When K2BaAs4S10 in P1 is calculated with r2SCAN+rVV10, the mass density is 2.94 g/cm³, the E_compound − E_competing phases is 112 meV/atom and the cohesive energy (E_coh) is 3.40 eV atom⁻¹. When monoclinic NbTaTe₂I₂ in Cm, No. 8 is calculated with r2SCAN+rVV10, the mass density is 7.46 g/cm³, the E_compound − E_competing phases is 22 meV/atom, the cohesive energy (E_coh) is 4.38 eV atom⁻¹ and the Fermi-level density of states is 0.28 per eV per atom. When Y2Pt2Ge3As in Immm is calculated with r2SCAN, the mass density is 9.21 g/cm³, the E_compound − E_competing phases is 110 meV/atom, the cohesive energy (E_coh) is 5.20 eV atom⁻¹ and the Fermi-level density of states is 0.18 per eV per atom. When rhombohedral Na₃SbS₃ (trisodium thioantimonite) in R3m, No. 160 is calculated with r2SCAN+rVV10, the mass density is 2.63 g/cm³, the E_compound − E_competing phases is 85 meV/atom and the cohesive energy (E_coh) is 3.16 eV atom⁻¹. We ran r2SCAN+rVV10 on C15 Zn₂Hf in Fd-3m, No. 227 and found that its mass density is 10.75 g/cm³, its E_compound − E_competing phases is -49 meV/atom, its cohesive energy (E_coh) is 3.65 eV atom⁻¹ and its Fermi-level density of states is 0.44 per eV per atom. We ran optB86b-vdW on orthorhombic Zr₂HI₆ in Amm2, No. 38 and found that its mass density is 5.09 g/cm³, its E_compound − E_competing phases is 35 meV/atom and its Fermi-level density of states is 0.15 per eV per atom. When tetragonal scandium niobium hydride Sc₃NbH₈ in I4/mmm, No. 139 is calculated with r2SCAN, the mass density is 3.80 g/cm³, the E_compound − E_competing phases is -19 meV/atom, the cohesive energy (E_coh) is 3.75 eV atom⁻¹ and the Fermi-level density of states is 0.11 per eV per atom. As measured, CaF2 (Fm-3m) has a density of 3.18 g/cm³ (cubic, 293 K) and a cohesive energy of 374 kcal/mol. We ran r2SCAN on fluorite calcium difluoride and found that its mass density is 3.22 g/cm³ and its cohesive energy (E_coh) is 5.53 eV atom⁻¹. We ran r2SCAN on cubic lithium indium antimonide LiInSb in F-43m, No. 216 and found that its mass density is 5.79 g/cm³, its E_compound − E_competing phases is 144 meV/atom, its cohesive energy (E_coh) is 2.47 eV atom⁻¹ and its Fermi-level density of states is 0.27 per eV per atom. When orthorhombic CaClF₃ in Amm2, No. 38 is calculated with r2SCAN, the mass density is 2.55 g/cm³, the E_compound − E_competing phases is 132 meV/atom and the cohesive energy (E_coh) is 3.81 eV atom⁻¹. When RaSrAs2 in P-62m is calculated with r2SCAN+rVV10, the mass density is 5.54 g/cm³, the E_compound − E_competing phases is 18 meV/atom and the cohesive energy (E_coh) is 3.64 eV atom⁻¹. When tetragonal rubidium zinc antimonide RbZn₄Sb₃ in P4/mmm, No. 123 is calculated with r2SCAN+rVV10, the mass density is 5.61 g/cm³, the E_compound − E_competing phases is 17 meV/atom, the cohesive energy (E_coh) is 2.20 eV atom⁻¹ and the Fermi-level density of states is 0.13 per eV per atom. When PdGe in P213 is calculated with r2SCAN, the mass density is 9.46 g/cm³, the E_compound − E_competing phases is 153 meV/atom, the cohesive energy (E_coh) is 4.25 eV atom⁻¹ and the Fermi-level density of states is 0.25 per eV per atom. When monoclinic lithium magnesium indium chloride Li₆Mg₅In₄Cl₂₀ in P2₁/c, No. 14 is calculated with r2SCAN+rVV10, the mass density is 2.97 g/cm³, the E_compound − E_competing phases is 23 meV/atom and the cohesive energy (E_coh) is 3.48 eV atom⁻¹. When tetragonal intermetallic Nb₄NiGa in P4/mcc, No. 124 is calculated with r2SCAN, the mass density is 8.47 g/cm³, the E_compound − E_competing phases is 28 meV/atom, the cohesive energy (E_coh) is 5.78 eV atom⁻¹ and the Fermi-level density of states is 0.76 per eV per atom. We ran r2SCAN on orthorhombic sodium platinum boride NaPtB in Pbam, No. 55 and found that its mass density is 8.33 g/cm³, its E_compound − E_competing phases is -2 meV/atom, its cohesive energy (E_coh) is 4.68 eV atom⁻¹ and its Fermi-level density of states is 0.20 per eV per atom.